hafnium zirconium oxide HfZr3O8 (space group P-4m2, tetragonal), +2.4% [110] uniaxial strain by PET-OMat-S (machine-learned potential) => energy relative to the unstrained cell 7.933 meV/atom, uniaxial stress, positive in tension 9.193 GPa